DFT results

InVI3 (R-3) | r2SCAN+rVV10 | ΔH_f: -0.63 eV atom⁻¹
Cl4K3Rb (Im-3m) | r2SCAN+rVV10 | ΔH_f: -2.26 eV atom⁻¹
F4LiMo (P-1) | PBE | ΔH_f: -2.50 eV atom⁻¹
sodium beryllium phosphate (Cm) | HSE06 | ΔH_f: -2.55 eV atom⁻¹
GeSSeSn (R3m) | r2SCAN+rVV10 | ΔH_f: -0.30 eV atom⁻¹
CoO6Ti2Tl (P-31m) | r2SCAN | ΔH_f: -2.39 eV atom⁻¹
Ca2GeZn (Fm-3m) | r2SCAN | ΔH_f: -0.51 eV atom⁻¹
AsH4Mn3O8 (Pnma) | r2SCAN+U | ΔH_f: -1.62 eV atom⁻¹